First-principles data

| Crystal | Symmetry | Theory | Remark | net magnetization [μ_B/atom] |
|---|---|---|---|---|
| CaTi$_{11}$B$_{24}$ | R$\bar{3}$m, rhombohedral | r2SCAN | - | 0.00 |
| Y$_5$Sb$_3$ | P6$_3$/mcm, hexagonal | PBEsol | - | 0.00 |
| AgAsSe | Pnma, orthorhombic | r2SCAN+rVV10 | - | 0.00 |
| Ce$_3$As$_2$S | Immm, orthorhombic | r2SCAN | the magnetic order is undecided | 0.00 |
| La$_6$ZnSb$_{15}$ | Imm2, orthorhombic | r2SCAN+rVV10 | - | 0.00 |
| Mg7MnTa16O48 | Fmmm | HSE06 | the magnetic order is undecided | 0.07 |
| 2H-WSe2 | P63/mmc | optB88-vdW | - | 0.00 |
| NiFeGaO$_4$ | Imma, orthorhombic | r2SCAN | - | 0.43 |
| CdSnO$_3$ | Pnma, orthorhombic | HSEsol | - | 0.00 |
| Tm$_4$S$_3$ | R$\bar{3}$m, rhombohedral | r2SCAN | 4f moments left out | 0.00 |
| Tb$_3$Be$_2$Ge$_4$ | C2/m, monoclinic | r2SCAN | 4f moments left out | 0.00 |
| Cr$_2$AlC MAX phase | - | PBEsol | - | 0.00 |
| Sr$_2$CoNbO$_6$ | Fm$\bar{3}$m, cubic | HSE06 | - | 0.00 |
| SrPd$_3$O$_4$ | Pm$\bar{3}$n, cubic | r2SCAN | - | 0.00 |
| ZnAsS3 | C2/m | r2SCAN+rVV10 | - | 0.00 |
| ScZr$_3$ | P6$_3$/mmc, hexagonal | LDA | - | 0.00 |